{"compound": "tetragonal Ba₂OTe", "space_group": "P4/nmm", "system": "-3% (001) biaxial strain, out-of-plane dimension fixed", "method": "GAM", "hole effective mass (harmonic mean over directions) [mₑ]": 0.494, "median photon energy of the optical transitions [eV]": 5.080, "ΔE vs. the undeformed cell [meV atom⁻¹]": 20.59, "average in-plane stress (tensile positive) [GPa]": -3.265}
{"compound": "MoWO₆", "system": "nanosheet, biaxially strained in plane by +0.8%", "method": "LDA+SOC", "hole effective mass (harmonic mean over directions) [mₑ]": 1.212}